DFT results

r2SCAN+rVV10 with the RPA's correction gives a neutral In vacancy in In4AsSe3 (space group I4/mmm) an energy of a vacancy of In with the RPA's correction of 0.14 eV.